Compound  Space group  System  Theory  Remark  Defect formation energy [eV]
Ir<sub>3</sub>Pt<sub>3</sub>Ti<sub>2</sub>  Pmmm, No. 47  neutral iridium-on-platinum antisite defect (next to 6 Ir, 2 Pt and 4 Ti), 32-atom host supercell, chemical potentials taken from the elemental phases  HSE06  doubtful: it includes the strain energy of another functional's geometry  -0.04